Simulation summary

According to DFT-HSE06, S_N in ordered In₀.₁₂₅Al₀.₈₇₅N (Cm) (chemically ordered alloy, 2a site, 4 Al neighbors, mean bond length 1.94 Å) has a distance from the S atom to its nearest neighbour, Al (charge +1) of 2.25 Å and a displacement of the S atom from the lattice site (charge +1) of 0.07 Å.